DD-PBE0 on HSE06 geometries run on diamond-cubic germanium, iron interstitial, at the measured lattice, charge +1, spin 3/2, about C3v symmetry, nucleus: Ge with 4 Ge at 2.44 to 2.45 Å, 4.75 Å from the atom with the most spin, mean of 3 alike finished: net spin within the atom's Voronoi cell = 0.008 electrons
PBEsol on HSE06 geometries run on SiO2 on the polar faces of 4H-SiC, C vacancy (charge -2; 1.3 Å into the 4H-SiC from the interface at the Si face (0001) of 4H-SiC; nearest its centre are Si at 1.1 Å, Si at 1.9 Å and Si at 1.9 Å) in a stack (remark: atoms' shifts narrowly missed their lab check; one small model of the interface) finished: initial-state shift in the 2p binding energy of one silicon atom caused by the defect centered 1.1 Å away = -1.17 eV, defect-induced Si 2p core-level binding energy shift (initial-state approximation, mean of 2 atoms at 1.9 Å from the defect centre) = -1.47 eV, initial-state shift in the 2p binding energy of one silicon atom caused by the defect centered 2.0 Å away = -1.66 eV, initial-state shift in the 1s binding energy of one oxygen atom caused by the defect centered 2.6 Å away = -1.61 eV, defect-induced C 1s core-level binding energy shift (initial-state approximation, single atom at 3.0 Å from the defect centre, lower-valued of 2 groups there) = -1.18 eV, initial-state ΔBE(C 1s) due to the defect (avg. of 2 atoms, higher ΔBE of 2 site types 3.0 Å from defect center) = -0.66 eV
rev-vdW-DF2 run on SiHCl3 on Ni/Si-terminated NiSi(111) with 0.6 iPr-dad nm⁻² preadsorbed, 1.54 nm² cell, iPr-dad: 1,4-diisopropyl-1,4-diazabutadiene (remark: this method missed its lab check on clean surfaces) finished: E_ad (negative = bound) = -0.52 eV
RPBE on r2SCAN geometries run on interstitially incorporated La in amorphous Ru50Ti50, relaxed from the largest voids, mean over sites (remark: not checked against measurements; a learned potential made the glass) finished: solution energy referenced to bulk La = 1.41 eV, insertion energy at the transition state of the easiest hop, with respect to bulk La = 2.58 eV
transition-state theory with Eckart tunneling on PW6B95-D3(BJ)//ωB97X-D3(BJ) run on the gas-phase abstraction Ir(acac)3 + CH3 → Ir(CH3C(O)CHC(CH2)O)(acac)2 + CH4, acac: acetylacetonate (remark: not checked against measurements) finished: common logarithm of the high-pressure limiting rate coefficient in cm³ molecule⁻¹ s⁻¹ at 100 °C = -16.3, common logarithm of the high-pressure limiting rate coefficient in cm³ molecule⁻¹ s⁻¹ at 200 °C = -15.7, common logarithm of the high-pressure limiting rate coefficient in cm³ molecule⁻¹ s⁻¹ at 300 °C = -15.2, common logarithm of the high-pressure limiting rate coefficient in cm³ molecule⁻¹ s⁻¹ at 400 °C = -14.9
hybrid DFT (HSE06) run on Al vacancy near the SiO2/polar-Al0.25Ga0.75N interfaces, 3.9 Å into the Al0.25Ga0.75N from interface 2, the N face, (000-1), of Al0.25Ga0.75N against SiO2, at a site bonded to 4 N (remark: one site in one model; the defect moves or rebonds away from this site; not converged with the cell's size; this method missed its lab check; includes rebonding) finished: 1D configuration coordinate offset ΔQ, charge states +3/0 = 13.2 amu^½ Å
LAK on r2SCAN geometries run on heavily Ge-doped diamond (Fd-3m, doping concentration 1.4 × 10²¹ cm⁻³, 0.781% of C lattice sites), periodic array of neutral dopants, at the undoped r2SCAN lattice, no spin-orbit coupling (remark: not checked against measurements) finished: shift of the valence band maximum on doping, referenced to the host atomic cores = 0.140 eV, fraction of spectral weight preserved at the valence band edge = 90 %, Ge character at the top of the valence band = 4.5 %, doping-induced conduction band edge shift (aligned at the host cores) = -0.008 eV, conduction-band-edge spectral weight after doping = 98 %, CBM weight on Ge = 2.2 %
r2SCAN ΔSCF on r2SCAN+rVV10 geometries run on hydroxylated monoclinic HfO2(-111), with 2.3 terminal OH and 2.3 bridging OH per nm², C atom (in C12H30N4W; bonded to 3 H and N; C-N 1.48 Å) of reacted W(NtBu)2(NMe2)2 (turned into C12H31N4OW (with OH from the slab, on Hf and O)), coverage 0.57 per nm² (remark: its lab check passed, but had no case like this; other products may be lower) finished: C 1s core-level binding energy (CLBE, from the surface's pre-adsorption vacuum level, aligned to one measured peak) = 289.61 eV
ωB97X-D3(BJ) run on gaseous Cu(Me-amd)2⁺, triplet, cation of: bis(N,N'-dimethylacetamidinato)copper (remark: a ground state's spin is unsure) finished: charge on the Cu atom from Hirshfeld population analysis (HPA) = 0.61 e, least positive Hirshfeld charge on one N,N'-dimethylacetamidinato ligand = -0.08 e, most positive Hirshfeld charge on one N,N'-dimethylacetamidinato ligand = 0.47 e, Cu Hirshfeld spin population = 0.60, lowest Hirshfeld spin population on one N,N'-dimethylacetamidinato ligand = 0.33, highest Hirshfeld spin population on one N,N'-dimethylacetamidinato ligand = 1.06
DFT (r2SCAN) run on wurtzite GaN (space group P63mc), In on Ga's site next to interstitial Be, charge +2, Cs symmetry, local vibrational mode: the 2nd highest of 5 finished: fraction of the mode's kinetic energy localized on the defect's Be atom = 0.60, fraction of the mode's kinetic energy on one N atom 1.67 Å from the defect Be atom = 0.13, fraction of the mode's kinetic energy on one N atom 1.68 Å from the defect Be atom = 0.12, inclination to the c axis of the motion of the beryllium atom in the defect = 90 degrees
r2SCAN on HSE06 geometries run on w-aluminium nitride, calcium–calcium complex (Ca(Al)–Ca(Al)), charge +1, spin 3/2, about C1 symmetry, nucleus: Al with 4 N at 1.85 to 1.90 Å, 3.54 Å from the atom with the most spin (remark: the ground state is unsure; the isotropic part lacks core polarization) finished: isotropic component of the aluminum-27 hyperfine interaction = -9.30 MHz, ²⁷Al anisotropic hyperfine constant b (A∥ = a + 2b) = 0.21 MHz
binary-encounter-Bethe (BEB) theory on G0W0 levels//ωB97X-D3(BJ) run on gaseous InMe(OH), name: hydroxo(methyl)indium (remark: not checked against measurements) finished: electron kinetic energy at the ionisation cross-section peak (E_peak) = 78 eV
r2SCAN+rVV10//rev-vdW-DF2 run on the reaction MoO2(acac)2* + H* → MoO2(acac)* + Hacac* on Mo(321), Hacac: acetylacetone (enol), acac: acetylacetonate (remark: this method puts whole depositions too far uphill) finished: reaction energy with each species adsorbed separately = -0.79 eV
transition-state theory with Eckart tunneling on ωB97M-V//ωB97X-D3(BJ) run on gas-phase reaction Ru(cyclo[CHCHCHCHN])(EtCp) + C6H5OH → Ru(OC6H5)(cyclo[CHCHCHCHN]) + EtCpH, second reactant: a molecular model of a phenolic hydroxyl; surface modeled: an oxidised carbon mask, or a resist; EtCpH: 1-ethylcyclopentadiene (remark: not checked against measurements; part of the path wasn't followed, so the barrier may be higher) finished: base-10 logarithm of the high-pressure-limit probability of reaction per collision at 100 °C = -32.7, base-10 logarithm of the high-pressure-limit probability of reaction per collision at 200 °C = -27.1, base-10 logarithm of the high-pressure-limit probability of reaction per collision at 300 °C = -23.5, base-10 logarithm of the high-pressure-limit probability of reaction per collision at 400 °C = -20.9
hybrid DFT (HSE06) run on rhombohedral barium titanium oxide (space group R3m), sodium atom occupying a barium lattice site (remark: a charge may not be stable; the host's gap is unsure; not checked against measurements) finished: (+3/+2) CTL above the VBM = 0.72 eV, (+3/+2) CTL below the CBM = 3.44 eV, (+2/+1) CTL above the VBM = 0.81 eV, (+2/+1) CTL below the CBM = 3.35 eV
binary-encounter-Bethe (BEB) theory on G0W0 levels//ωB97X-D3(BJ) run on gaseous Be(OH), name: hydroxoberyllium (remark: not checked against measurements) finished: total electron-impact ionization cross section at 70 eV = 4.12 Å², total electron-impact ionization cross section at 100 eV = 3.98 Å², total electron-impact ionization cross section at 200 eV = 3.17 Å², total electron-impact ionization cross section at 500 eV = 1.89 Å², total electron-impact ionization cross section at 1000 eV = 1.16 Å²